Computed values

BaCu2O4 (barium copper oxide) (space group I41/a)
functional: r2SCAN+U
volume: 13.3 Å^3/atom

CaPd4Te2 (calcium palladium telluride) (space group P42/mnm)
functional: PBEsol
density: 8.91 g cm⁻³
energy relative to competing phases: 3 meV per atom
D(EF): 0.38 per eV per atom

LiSb4Se4S4 (space group F-43m)
functional: r2SCAN+rVV10
ħω_p,a: 2.74 eV
Drude plasma frequency for E ∥ b: 2.74 eV
ωp (E ∥ c): 2.74 eV
plasma frequency maximized over polarization directions: 2.74 eV

K2NaP (space group R3m)
functional: r²SCAN
E_f: -0.36 eV atom⁻¹

MoTc4Si3 (molybdenum technetium silicide) (space group Cmcm)
functional: r²SCAN
superconducting gap variation across the Fermi surface (r2SCAN, SOC-corrected where applicable): 45 %
defect-free London length λL calculated with r2SCAN, including the spin-orbit correction if any: 70 nm
intrinsic coherence length ξ0 (r²SCAN, SOC-corrected where applicable): 113 nm
λ⟨ω²⟩ (r2SCAN, with any SOC correction): 340 meV²
logarithmic average phonon frequency ω_log in r2SCAN, including any spin-orbit correction: 21.8 meV

CsLaCd2Te2S2 (space group R-3m)
functional: r2SCAN+rVV10
G: 15 GPa
modulus of elasticity: 39 GPa

SrFe2OS2 (space group Pmmn), (011) surface
functional: r²SCAN
surface formation energy: 0.52 J/m²

ordered W0.5Mo0.5Se2 (space group P-6m2), carriers: holes
functional: PBEsol, with HSE06's band energies
hole mobility along the highest-mobility axis (full matrix elements): 1100 cm²/Vs
μh (basal plane): 1100 cm²/Vs
c-axis hole mobility (tetragonal, trigonal or hexagonal crystal): 110 cm²/Vs
product of the hole mobility and the 3/2 power of the relative DOS effective mass: 550 cm²/Vs
hole transport relaxation time τh: 240 fs
absolute value of the Seebeck coefficient S at p = 10¹⁸ cm⁻³ (p-type, same model): 420 μV/K